First-principles data

BaMgAg intermetallic [Pnma], lithium substitutional on magnesium, 1-in-8 replacement by HSE06 → substitutional energy 0.07 eV
A15 Ta3Sn, molybdenum substitutional on tin, 1-in-8 replacement by MACE-MPA-0 (machine-learned potential) → substitutional energy 0.63 eV
B2 PdAl [Pm-3m], hafnium substitutional on palladium, 1-in-16 replacement by MS-PBEl (remark: doubtful: it includes the strain energy of another functional's geometry) → substitutional energy 2.60 eV
nickel, antimony on a lattice site, 1-in-27 replacement by HSE06 (remark: doubtful: the cells may be in different spin or electronic states, so their differences needn't come from the stated change) → substitutional energy -2.89 eV
silver(I) chloride [P4_2/mnm], cadmium substitutional on silver, 1-in-16 replacement by PET-OMat-S (machine-learned potential) → substitutional energy -0.21 eV
NiAs-type SnCu [P63/mmc], Al substituting for Sn, 1 in 16 by AM05 (remark: doubtful: it includes the strain energy of another functional's geometry) → substitutional energy 0.15 eV
CuHgSeBr [Pmma], indium substitutional on mercury (site 2 of 2), 1-in-8 replacement by vdW-DF3-opt1 (remark: doubtful: it includes the strain energy of another functional's geometry) → substitutional energy 0.06 eV
Ca2Zn3Al intermetallic [P6_3/mmc], gold substitutional on zinc, 1-in-18 replacement by r2SCAN-L (remark: doubtful: it includes the strain energy of another functional's geometry) → substitutional energy -0.86 eV